DFT results

ZnVO3 (space group P-1)
functional: vdW-DF-C09
remark: doubtful: the gap is so narrow that the bands may be inverted
mean electron mass: 5.00 m_e

AsGa6In2P3Sb4 (space group Fmm2)
functional: r2SCAN meta-GGA
mean electron mass: 0.04 m_e

BaCrO4 (barium chromate) (space group I4_1/amd)
functional: SCAN+rVV10
mean electron mass: 1.35 m_e

Al2In3P3Sb2 (space group Cm)
functional: r2SCAN meta-GGA
mean electron mass: 0.10 m_e